Formula & Symmetry & Theory & Remark & Energy of mixing from Sr3NSb and Mg3NSb in the Pm-3m structure [meV/atom] \\
\hline
Mg$_2$SrNSb & No. 123 & N12 & doubtful: the cell and its end members may not have kept one structure & 101.8 \\
Mg$_3$Sr$_3$N$_2$Sb$_2$ & No. 69 & r2SCAN & doubtful: the cell and its end members may not have kept one structure & 86.61 \\